| compound | symmetry | method | result | experiment |
|---|---|---|---|---|
| NiNa$_{2}$Te$_{2}$ | #36 | DFT (r2SCAN) | net magnetization 0.00 μB per atom | - |
| ordered Ba$_{0.5}$Sr$_{0.5}$ZnO$_{2}$ | #38 | DFT (r2SCAN) | calculated band gap E$_{g}$ 2.75 eV | - |
| AgSrSb | #194 | DFT (r2SCAN) | density 6.14 g/cc; energy above the convex hull of competing phases -99 meV/atom; cohesive energy per atom 3.28 eV per atom | - |
| ZnLuSi | #187 | r2SCAN+rVV10 | bandwidth of hyperbolic dispersion 0.00 eV; chroma in the L*a*b* color space 10; L* value 76; a* (CIE 1976 L*a*b*) -3; CIELAB b* 10; lowest principal plasma energy 4.42 eV | - |
| ordered BaHg$_{0.5}$Cd$_{0.5}$Te$_{2}$ | #11 | r2SCAN+rVV10 | enthalpy of formation -1.21 eV per atom | - |
| TlSbF$_{6}$ | #148 | r2SCAN+rVV10 | net magnetization 0.00 μB per atom | - |
| NaKTeO4 | Pmc2_1 | DFT (r2SCAN) | optical dielectric constant 2.90; lowest optical phonon frequency at Γ 71 cm^-1; maximum zone-center phonon frequency with LO-TO splitting 804 cm^-1; wavenumber of the lowest infrared-active vibration 130 cm^-1; static birefringence Δn(0) 1.69 | - |
| La3BBi | Pm-3m | DFT (r2SCAN) | density 6.94 g/cc; energy above the convex hull of competing phases 184 meV/atom; cohesive energy per atom 4.58 eV per atom; density of states at the Fermi level 0.72 per eV per atom | - |
| Os$_{2}$LaSi$_{2}$ | #139 | r2SCAN+rVV10 | calculated band gap E$_{g}$ 0.00 eV | - |
| LaCd2SbO6 | R3 | hybrid DFT (HSE06) | average volume per atom 13.5 Å³ per atom | - |
| Tc$_{4}$LaSi$_{2}$ | #65 | DFT (r2SCAN) | net magnetization 0.00 μB per atom | - |
| SbSCl | #6 | r2SCAN with spin-orbit coupling | valence-band-edge valley splitting calculated with r²SCAN 0.000 meV | - |
| Li2TiWO6 | R3 | hybrid DFT (HSE06) | calculated minimum direct band gap 4.54 eV; calculated energy gap including spin-orbit interaction 4.38 eV | - |
| AlEr$_{2}$Ge$_{2}$ | #127 | DFT-PBEsol | fully quasi-harmonic average linear thermal expansivity at room temperature using the PBEsol functional 15.8 ppm/°C; magnitude ratio of negative to positive mode contributions to the CTE at room temperature (PBEsol) 0.0 %; mismatch between the PBEsol mean linear thermal expansion coefficient at room temperature and 21 × 10⁻⁶ K⁻¹ 6.5 ppm/°C | - |
| LaRh2Si2 | I4/mmm | DFT (r2SCAN) | enthalpy of formation -1.12 eV per atom | - |
| KAuI$_{4}$O$_{12}$ | #5 | DFT (r2SCAN) | density 5.31 g/cc; energy above the convex hull of competing phases -6 meV/atom; cohesive energy per atom 2.87 eV per atom | - |
| Sn$_{3}$TeI$_{2}$Br$_{2}$ | #164 | r2SCAN+rVV10 | density 5.20 g/cc; energy above the convex hull of competing phases 42 meV/atom; cohesive energy per atom 2.89 eV per atom | - |
| CoScB$_{2}$O$_{6}$ | #148 | hybrid DFT (HSE06) | calculated band gap E$_{g}$ 4.08 eV | - |
| GaYGeO$_{5}$ | #55 | DFT (r2SCAN) | ε$_{∞}$ (r2SCAN) 3.88 | - |
| SbAsO3 | C2/c | r2SCAN+rVV10 | calculated band gap E$_{g}$ 3.17 eV | - |
| RbFeS2 | Immm | r2SCAN+rVV10 | electron band mass 6.60 m₀ | - |
| Nb$_{2}$CCl$_{2}$ | #164 | r2SCAN+rVV10 | average volume per atom 16.7 Å³ per atom | - |
| tetragonal PtO | - | DFT (r2SCAN) | density 13.61 g/cc; cohesive energy per atom 4.66 eV per atom; density of states at the Fermi level 0.123 per eV per atom | density = 14.1 g/cm³ |
| CdSnTeO6 | P312 | DFT (r2SCAN) | calculated band gap E$_{g}$ 2.19 eV | - |